Calculated properties

r²SCAN predicts that AlPt4Y2Si3 [P-4m2] (remark: metallic, and in good metals electrons carry most of the heat) has a B/G of 3.94, a longitudinal wave speed c_L of 4.59 km/s, a transverse sound velocity of 2.00 km/s, a mean sound speed of 2.26 km/s, a Debye temp. of 260 K and a minimum lattice thermal conductivity of 0.71 W m-1 K-1.
r²SCAN predicts that In3Pd12Hf [P4/mmm] (remark: metallic, and in good metals electrons carry most of the heat) has a B/G of 3.21, a longitudinal wave speed c_L of 4.48 km/s, a transverse sound velocity of 2.10 km/s, a mean sound speed of 2.37 km/s, a Debye temp. of 280 K and a minimum lattice thermal conductivity of 0.76 W m-1 K-1.